{"formula": "(10-10) CaCu₂Ge surface", "sg": "No. 194", "case": "t_film = 7.1 Å", "xc": "DFT (r2SCAN)", "specific surface energy [J m-2]": 1.25}
{"formula": "(001) BaZnCl₄ surface", "sg": "No. 60", "case": "t_film = 6.8 Å", "xc": "hybrid DFT (HSE06)", "specific surface energy [J m-2]": 0.12}
{"formula": "(010) MnNi₅ surface", "sg": "No. 65", "case": "t_film = 15.7 Å", "xc": "SevenNet-l3i5 (machine-learned potential)", "specific surface energy [J m-2]": 2.01}
{"formula": "TaNb9", "sg": "P4/mmm", "case": "(101) surface, 6.4 Å film", "xc": "DFT (PBEsol)", "specific surface energy [J m-2]": 2.78}
{"formula": "Ga2AlBAs4", "sg": "Cm", "case": "(010) surface, 3.8 Å film", "xc": "HISS", "remark": "doubtful: it includes the strain energy of another functional's geometry", "specific surface energy [J m-2]": 0.57}
{"formula": "(110) MgY₂S₃ surface", "sg": "No. 139", "case": "t_film = 10.7 Å", "xc": "vdW-DF3-opt2", "remark": "doubtful: it includes the strain energy of another functional's geometry", "specific surface energy [J m-2]": 0.81}
{"formula": "(110) TiNb₄Mo₅ surface", "sg": "No. 123", "case": "t_film = 9.0 Å", "xc": "PET-OMAD-S (machine-learned potential)", "specific surface energy [J m-2]": 2.59}
{"formula": "(100) BaMg₂AgZn surface", "sg": "No. 107", "case": "t_film = 6.8 Å", "xc": "DFT (PBEsol)", "specific surface energy [J m-2]": 0.72}